DFT results

## AgHg2AlS4 [I-42m]
PBEsol results
bulk modulus K: 66 GPa

## ZnGa2Te2Se2 [C2]
PBEsol+U+D3(BJ)-ATM results
bulk modulus K: 44 GPa

## NiIrLa [Imma]
PBEsol results
bulk modulus K: 156 GPa

## CuCa2O2Cl [R-3m]
PBEsol results
bulk modulus K: 66 GPa

## CdSrBaAs2 [Cmc21]
PBEsol results
bulk modulus K: 42 GPa

## In2RhAu [P4/mmm]
SevenNet-0 (machine-learned potential) results
bulk modulus K: 114 GPa

## PdRuP [F-43m]
SevenNet-l3i5 (machine-learned potential) results
bulk modulus K: 242 GPa

## AlAu2Cd [Cm]
PBEsol results
bulk modulus K: 113 GPa

## Ca2Al3 [Immm]
MACE-MPA-0 (machine-learned potential) results
bulk modulus K: 46 GPa

## BeNa2GeSe3S [P1]
PET-MAD-S 1.6 (machine-learned potential) results
bulk modulus K: 34 GPa

## CaYB4 [P6/mmm]
HSE06 results
bulk modulus K: 145 GPa

## Cd2AsBr [I-42d]
PBEsol results
bulk modulus K: 35 GPa

## ZnFeCo2 [P4/mmm]
HSE06 results
remark: doubtful: it relaxed to a cell whose proportions differ from the given one's by over 8%
bulk modulus K: 128 GPa

## WTiC2 [R3m]
PBEsol results
bulk modulus K: 330 GPa

## Ba2Sb [Fm-3m]
LDA results
bulk modulus K: 29 GPa

## Zr2N2O [I4/mmm]
PBEsol results
bulk modulus K: 157 GPa

## Pd3Mg2Sb [P-3m1]
PBEsol results
bulk modulus K: 116 GPa

## Cu2IrFe [P4mm]
PET-OMat-S (machine-learned potential) results
remark: not the ground state
bulk modulus K: 111 GPa

## CTiV [P-3m1], m/n superlattice, m = 2, n = 2
PET-MAD-S 1.6 (machine-learned potential) results
bulk modulus K: 160 GPa

## LuH2Cl [R-3m]
rVV10 results
bulk modulus K: 45 GPa

## MgB2SiO6 [R-3]
PBEsol results
bulk modulus K: 169 GPa

## InCrAg2O4 [C2/m]
PBEsol results
remark: not the ground state
bulk modulus K: 141 GPa

## In3GaAl2N6 [P3m1]
PET-MAD-S 1.6+D3(BJ) (machine-learned potential) results
bulk modulus K: 171 GPa

## ZnMgSc2 [P4/mmm]
PET-MAD-S 1.6 (machine-learned potential) results
bulk modulus K: 61 GPa

## GaAlNa2S4 [I-42m]
WC results
bulk modulus K: 37 GPa

## Zn4Mg2TeSSe4 [C2/m]
PET-MAD-S 1.6 (machine-learned potential) results
bulk modulus K: 69 GPa

## Al2Mg6La [P4/mmm]
PBEsol results
bulk modulus K: 46 GPa

## Cs4TlCl5 [I4]
SevenNet-l3i5+D3(BJ) (machine-learned potential) results
bulk modulus K: 12 GPa

## Ge3C [P-3m1]
HSE06 results
bulk modulus K: 100 GPa

## Rh2InSi [P4/mmm]
PBEsol results
bulk modulus K: 193 GPa

## Zn2PdTi [Pmmn]
MACE-MPA-0 (machine-learned potential) results
bulk modulus K: 123 GPa

## TlSrFCl2 [P21/m]
rVV10 results
bulk modulus K: 22 GPa